Au3TaSe4 in P-43m / PET-MAD-S 1.6 (machine-learned potential) / lowest optical phonon frequency at Γ (imaginary shown as negative) 15.07 1/cm
InBPSb in R3m / PBEsol / lowest optical phonon frequency at Γ (imaginary shown as negative) 62.82 1/cm